At the PBE0-D3(BJ)//ωB97X-D3(BJ) level, the gas-phase ion-pair formation e⁻ + Rh(MeCp)(CO) → Rh(MeCp)⁻ + CO⁺ + e⁻ (remark: not checked against measurements; a ground state's spin is unsure) shows a thermochemical threshold E$_{th}$(0 K) of 15.47 eV.
At the PBE0-D3(BJ) on r2SCAN+rVV10 geometries level, the reaction Si-O + HCl → Si-Cl + H-O of one molecule with one Si-O bond in organosilicate glass (SiCOH) with two methyl groups to three Si (modelled as Si27C18O45H54) (at one 1.62 Å bond picked as typical, with the attacked Si bonded to 3 O and 1 C, and the leaving O to 2 Si at an angle of 150° to the bond) (remark: the same calculation in r2SCAN+rVV10 missed its lab check on reaction energies; the glass is a bond-switching model) shows a reaction energy relative to the gas-phase molecule and the pristine glass (negative = exothermic) of 0.48 eV.
According to ωB97M-V//r2SCAN+rVV10, C$_2$H$_6$/fluorinated w-ZnO(10-10) (11.9 F nm⁻²) (molecular adsorption, coverage 0.75 nm⁻²) (remark: not checked against measurements; the surface is metastable, as it has a lower form) has an E$_{ad}$ (negative values indicate attraction to the surface) of -0.28 eV.
According to PBEsol on HSE06 geometries, the Mn interstitial in silicon (Si) (charge 0, spin 3/2, about C3v symmetry, nucleus: Si with 4 Si at 2.32 to 2.38 Å and 1 Mn at 2.48 Å, 2.48 Å from the atom with the most spin) (remark: the isotropic part lacks core polarization) has an isotropic HFCC of ²⁹Si of 4.16 MHz and a ²⁹Si dipolar hyperfine coupling T (A∥ = a$_{iso}$ + 2T) of 1.52 MHz.
At the B2GP-PLYP-D3(BJ)//ωB97X-D3(BJ) level, gaseous GeFCl (name: chlorofluorogermylene) (remark: not checked against measurements) shows an IE_ad of 10.69 eV, a vertical electron affinity EA_v of 0.85 eV, an adiabatic electron affinity of 1.10 eV and an anion vertical electron detachment energy (VEDE) of 1.29 eV.
At the r2SCAN-D4/SMD//B3LYP-D4 level, the Si-N bond-breaking reaction in wet etching of silicon nitride by aqueous F⁻ (cluster model Si(NH$_2$)$_2$F-NHSiH$_3$) (1 further explicit water, etchant at 1 mol/L, associative path) (remark: this method missed its lab check; the change with temperature is unreliable; with so few waters the separated reactants lie too high, so the etchant seems too reactive; ωB97M-V's Si-N barriers are far below those from measured etch rates) shows a log10 of the Eyring rate constant per bond (s⁻¹) at 80 °C and 1 M etchant of 0.5.
At the RPBE//rev-vdW-DF2 level, the reaction Ir(EtCp)(cod)* → Ir(cyclo[C(CHCH3)CHCHCHCH])(cod)* + H* on Al/Ir-terminated IrAl(110) (cod: 1,5-cyclooctadiene) (remark: this method puts whole depositions too far uphill) shows an energy of reaction with all species adsorbed separately of -0.08 eV.
At the RPBE//rev-vdW-DF2 level, the SiCl$_2$F$_2$* → SiCl$_2$F* + F* step on ruthenium/silicon-terminated CsCl-type RuSi(110) (remark: DFT didn't follow the whole path) shows an apparent activation barrier, referenced to the gas-phase reactant of 1.48 eV.
At the r2SCAN-D4/SMD//B3LYP-D4 level, the reaction of the SiO$_2$ model cluster Si(OSiH$_3$)F$_2$-OSiH$_3$ with HF$_2$⁻ and NH$_4$⁺ in water that breaks the Si–O bond (associative reaction path, 1 M etchant as a preformed complex, 3 added explicit waters) (remark: this method missed its lab check) shows a Gibbs free energy of activation ΔG‡ at 25 °C for the greatest climb from the reactants or any previously reached minimum of 20.7 kJ mol⁻¹ and a log10 k (Eyring, per bond, k in s⁻¹, 25 °C, 1 M preassociated etchant) of 9.2.
At the RPBE on r2SCAN geometries level, Co on Al's site at the top of the slip by [001] on (110) in RuAl in Pm-3m (remark: not checked against measurements; the reference site may not be converged; the straight path's top, though a path that relaxes sideways is lower) shows an E$_{seg}$ at the site nearest the fault plane, negative for binding of 0.403 eV and a ΔE$_{seg}$ (most favorable site near the fault, negative = segregation favored) of 0.015 eV.
According to RPBE on rescaled r2SCAN geometries, a substrate-free layer, 0.68 nm thick, parallel to the (110) plane of tungsten disilicide (WSi$_2$) in I4/mmm (3 atomic layers thick, top surface covered by an ordered nitrogen overlayer at 5.6 atoms nm⁻²) has a Fermi-level DOS normalized per conductor atom of 0.710 states/(eV atom).
According to LC-ωPBE-D3(BJ)/SMD//B3LYP-D4 with no outer waters, the aqueous conversion of [ZnBr(H2O)5]⁺ (octahedral, singlet) to [ZnBr(H2O)3]⁺ (tetrahedral, singlet) (atom balance closed with H2O(liq)) (remark: not checked against measurements) has a standard Gibbs free energy change at 25 °C of -10.0 kJ mol⁻¹.
According to scalar-relativistic r2SCAN, an isolated pair of neutral Ba and Hg atoms (lowest electronic state found, the interaction energy over the bare nuclei's repulsion) (remark: not checked against measurements) has a φ(r = 1.5 Å) of 0.00108, a φ(r = 1.6 Å) of 0.000797, a φ(r = 1.8 Å) of 0.000437, a φ(r = 2 Å) of 0.000245, a φ(r = 2.2 Å) of 0.000139 and a φ(r = 2.4 Å) of 7.85e-05.
According to RPBE//rev-vdW-DF2, HBr adsorbed on Si-terminated ZrSi2(021) (axes c < a < b) (remark: the same calculation in rev-vdW-DF2 missed its lab check; some starts fell apart, so it may be short-lived) has an adsorption energy, with more negative values meaning stronger binding of 0.12 eV.
According to r²SCAN, a Ga atom (bonded to 4 O; 3.02 Å from the defect) at interstitial H (charge +1; as a hydroxyl; nearest metals In at 2.5 Å, Zn at 2.6 Å, In at 2.6 Å, Zn at 2.7 Å and Ga at 2.9 Å) in low-density amorphous InGaZnO$_4$ (5.53 g/cm³) (remark: such values missed their lab check; a learned potential made the glass; includes a lasting rearrangement of the glass) has a ⁷¹Ga quadrupole coupling C_Q (eQV_zz/h) of 19.6 MHz and an asymmetry parameter η of the electric field gradient tensor of 0.63.
At the harmonic transition-state theory on rev-vdW-DF2 level, the reaction Ti(cyclo[CCHCHCHCH])(Cp)* → Ti(Cp)* + cyclo[CCHCHCHCH]* on Si-terminated TiSi(210) (axes b < c < a) (remark: this method missed its lab check on barriers) shows a base-10 logarithm of the forward reaction rate constant in s⁻¹ at 200 °C of 8.2, a base-10 logarithm of the forward reaction rate constant in s⁻¹ at 300 °C of 9.0, a base-10 logarithm of the forward reaction rate constant in s⁻¹ at 400 °C of 9.5 and a log10 of the reverse rate coefficient in s⁻¹ per surface site at 300 °C, for unit coverages of the reacting species of 10.0.
According to r²SCAN, a Sr vacancy in antiferrodistortive strontium titanate (charge -2, atom: Sr with 12 O at 2.66 to 2.90 Å, 3.9 Å from the defect) has a ground-state Bader charge of Sr of 1.62 e and a shift in the QTAIM atomic charge of Sr from its value in the defect-free crystal of -0.01 e.
At the rev-vdW-DF2//r2SCAN+rVV10 level, the reaction O-H* + SnCl4 → O-SnCl3* + HCl on amorphous SiO$_2$ with 4.1 OH/nm² (supercell area of 1.45 nm²) (remark: r2SCAN+rVV10 missed its lab check on barriers; a lower path may exist; one patch of a glass that a learned potential made; the slab has a lower form) shows an E$_a$ from the adsorbed state of 0.76 eV and a saddle-point energy relative to the isolated reactants of 0.15 eV.
According to PBE0-D3(BJ)//ωB97X-D3(BJ), the gas-phase ion-pair formation e⁻ + Ca(OH) → Ca⁺ + OH⁻ + e⁻ (remark: not checked against measurements) has a thermochemical threshold E$_{th}$(0 K) of 8.52 eV.
At the r2SCAN+rVV10 on rescaled rev-vdW-DF2 geometries level, Ni-terminated δ-Ni$_2$Si(100) with C substituted for one first-layer Ni atom (off-site relaxation of C, indices for a cell with b < a < c) (remark: the same calculation in rev-vdW-DF2 missed its lab check on pure metals) shows a solute segregation energy (zero at the corresponding site 4.4 Å deep, negative where this site is more stable) of -1.90 eV.
According to LAK on r2SCAN geometries, an O atom (bonded to 4 Zn; 3.80 Å from the defect) at interstitial H (charge +1; as a hydroxyl; nearest metals Ga at 2.3 Å, Zn at 2.6 Å, Ga at 2.7 Å, Zn at 2.9 Å and Zn at 3.1 Å) in amorphous Ga-Zn oxide (Ga:Zn = 1:5) (remark: such values missed their lab check; a learned potential made the glass) has a nuclear quadrupole coupling constant C_Q of ¹⁷O of 2.61 MHz.
At the harmonic transition-state theory on rev-vdW-DF2 level, BHOC(CF$_3$)(CHC(CF$_3$)(O))(a) → BOC(CF$_3$)(CHC(CF$_3$)(O))(a) + H(a) on iridium(111) (remark: this method missed its lab check on barriers; the barrier may be too low, as DFT didn't follow the whole path) shows a base-10 logarithm of the forward reaction rate constant in s⁻¹ at 200 °C of 11.6, a base-10 logarithm of the forward reaction rate constant in s⁻¹ at 300 °C of 11.8, a base-10 logarithm of the forward reaction rate constant in s⁻¹ at 400 °C of 11.9 and a log10 of the reverse rate coefficient in s⁻¹ per surface site at 300 °C, for unit coverages of the reacting species of 5.9.
At the ωB97M-V//ωB97X-D3(BJ) level, the InH⁺ + Br + 2e⁻ channel in electron ionization of gaseous InHBr (remark: not checked against measurements) shows a thermochemical threshold E$_{th}$(0 K) of 10.16 eV.
At the binary-encounter-Bethe (BEB) theory on Hartree-Fock orbitals with an ωB97M-V threshold level, gaseous Hf(EtCp) (name: (ethylcyclopentadienyl)hafnium) (remark: not checked against measurements; its ionization threshold is unsure; Hartree-Fock's electronic state may differ from DFT's) shows a σ$_{ion}$ (total, electron impact, 8 eV) of 1.46 Å², a σ$_{ion}$ (total, electron impact, 10 eV) of 3.09 Å², a σ$_{ion}$ (total, electron impact, 12 eV) of 4.86 Å², a σ$_{ion}$ (total, electron impact, 15 eV) of 7.15 Å², a σ$_{ion}$ (total, electron impact, 20 eV) of 11.4 Å² and a σ$_{ion}$ (total, electron impact, 30 eV) of 17.1 Å².